Calculated properties

With HSE06 + SOC, we obtain for Ge/Hg0.375Zn0.625S on GaAs(110) (remark: this method failed a lab check: barrier for electrons) a ΔE$_{c}$ (Hg$_{0.375}$Zn$_{0.625}$S relative to Ge) of -0.436 eV.

Calculations on largely disordered AlPb on top of a-ZrO$_{2}$, with 2 O/nm² at the interface with r²SCAN (remark: a learned potential made the glass) yield a vacuum WF of the gate electrode with the dielectric removed of 4.423 eV and a work of separation with slabs frozen at the interface geometry of 1.705 J m⁻².

Calculations on tetragonal HgCdTe$_{2}$(100) [zincblende (110)] covered by hexagonal Zr$_{5}$Al$_{3}$C(10-10) with r²SCAN+rVV10 with HSE06 band edges (remark: this method failed a lab check: a barrier's change between two metals on one substrate) yield a Schottky barrier to the conduction band of -0.48 eV and a Schottky barrier to the valence band of 0.91 eV.

Calculations on Sb in place of Si at the interface of GaP on Si(001) (1.69×10¹⁴ per cm²) with HSE06 yield a substitutional impurity energy in the bulk of the silicon, referenced to the principal interfacial site of -0.02 eV, an energy at the substitutional site in the third Si atomic layer relative to the main interface site of 0.04 eV and a solute energy relative to the main interface site (Si site, second atomic layer on the Si side) of 0.00 eV.